Simulation summary

- 6H-CSi, +0.5% biaxial strain in the (10-10) plane: HSE theoretical band gap 2.9 eV [expt.: unstrained CSi (6H, P63mc): band gap = 3.03 eV (300 K)]
- Al2MoTi3 (P-3m1, no. 164): LDA density of states within about 0.2 eV of the Fermi level 0.469 states/eV per atom
- H6IrNaSn (P3m1, no. 156), on the lattice of NaPbIrH6: GGA-PBEsol lowest optical phonon at the zone centre (negative if imaginary) 45.66 cm⁻¹, mean electronic relative permittivity 7.250, long-wavelength refractive index (mean over directions) 2.692, birefringence (extraordinary less ordinary index) -0.388
- PSc4Se3 (Pm-3m, no. 221), -2% biaxial strain in the (111) plane: HSE03 (remark: doubtful) density of states within about 0.2 eV of the Fermi level 0.469 states/eV per atom
- CdSbO2F (P21/m): r²SCAN+D3(BJ) formation energy -1.7 eV per atom
- AgC2N3 (Cmcm, no. 63): r²SCAN+D3(BJ) formation energy 0.4 eV per atom
- Mg2PtAuGa (C2/c): r²SCAN+rVV10 (remark: doubtful: it includes the strain energy of another functional's geometry) formation energy -0.6 eV per atom
- LuP2Ti2Zr (I4mm, no. 107), -1.5% biaxial strain in the (001) plane: MACE-MPA-0 (machine-learned potential) (remark: without LO-TO splitting) highest zone-center phonon frequency 347 cm⁻¹